crystal & case & theory & remark & width of a shear stacking boundary according to the Frenkel-Kontorova model [nm] \\
\hline
parallel-oriented MoS2 bilayer during a lateral shift of its top layer from AbA BcB to AbA CaC stacking & under a vertical pressure of 4 GPa, sites lettered from the bottom, anions in capitals & r2SCAN+rVV10 & this method missed its lab check & 2.62 \\
stack of two antiparallel SnSe2 monolayers slipping from the AbC AcB to the AbC BaC stacking sequence & under a vertical pressure of 4 GPa, sites lettered from the bottom, anions in capitals & DFT (LDA) & the same calculation in r2SCAN+rVV10 missed its lab check & 1.76 \\
a parallel bilayer of H-MoTe2 sliding from AbA BcB to AbA CaC stacking & under a vertical pressure of 2 GPa, sites lettered from the bottom, anions in capitals & DFT (LDA) & the same calculation in r2SCAN+rVV10 missed its lab check & 2.26 \\
stack of two antiparallel SnS2 monolayers slipping from the AbC AcB to the AbC BaC stacking sequence & under a vertical pressure of 1 GPa, sites lettered from the bottom, anions in capitals & r2SCAN+rVV10 & this method missed its lab check & 3.12 \\